| Crystal | Symmetry | System | Functional | net spin magnetization integrated over the cell [Bohr magnetons] | Largest atomic spin magnetic moment [Bohr magnetons] |
|---|---|---|---|---|---|
| Ga7AlAs8 | Cm | neutral As-on-Ga antisite (site 3 of 7), 48-atom cell | PBEsol | 0.097 | 0.011 |
| ZnAl2O4 spinel | - | substitutional Nb on the Al site, 1 in 8 | PBEsol | 1.984 | 1.385 |
| Li2CaHfF8 | I-4 | neutral Hf interstitial, 24-atom cell | r2SCAN+rVV10 | 2 | 0.274 |
| Cs2CrHg2Br4 | I4/mmm, no. 139 | substitutional Al on the Hg site, 1 in 8 | PBEsol | 16.91 | 3.712 |